crystal & symmetry & system & functional & net spin on all the In atoms [electrons] & net spin on all the N atoms [electrons] & net spin on all the O atoms [electrons] & net spin on all the Ti atoms [electrons] \\
\hline
bixbyite In2O3 & #206 & Ti-N pair (Ti(In)–N(O)), net charge +3, electron spin 1/2, host In site with 6 bonds to O averaging 2.19 Å, symmetry close to C1 & r²SCAN on HSE06 geometries & 0.03 & 0.63 & 0.36 & -0.02 \\